DFT results

amorphous Si3N4 slab terminated by NH2 (4.3 nm⁻²) and NH (4.3 nm⁻²), N atom (bonded to 2 C and Mo; 1.8 Å above the adsorbate-free surface's top heavy atom) of intact adsorbed Mo(NMe2)4, areal coverage of 0.86 per square nanometer
functional: r2SCAN+rVV10
remark: one small patch, and a learned potential made the glass; the surface is metastable, as it has a lower form; partly dissociated, with a bond stretched by over 18%; a bond of the surface opens
N–C bond length: 1.45 Å
N–Mo bond length: 1.95 Å

gas-phase reaction BBr3(PH3) → BBr3 + PH3
functional: PBE0-D3(BJ)
remark: this method missed its lab check
DH_298 (bond dissociation enthalpy): 58.2 kJ mol⁻¹
reaction entropy at 298 K and 1 bar: 150 J/(mol K)

third transition state in the aqueous cleavage of the Si-N bond of Si(OH)3-NHSiH3 (a cluster model of silicon nitride) by F⁻, 1 further explicit water, etchant at 1 mol/L, associative path; at this point: Si-N breaks and H transfer
functional: B3LYP-D4/C-PCM
Si–N distance to the leaving group: 2.049 Å
abs(ν_imag): 588 cm⁻¹

wurtzite-structure AlN with 33.3% of its cation sites occupied by Yb, cell and ions relaxed to zero stress, single Al32Yb16N48 SQS cell
functional: r2SCAN
static dielectric tensor component ε11 = ε22 at constant strain (3 ∥ c): 9.47
low-frequency dielectric constant for E ∥ c, clamped cell: 12.50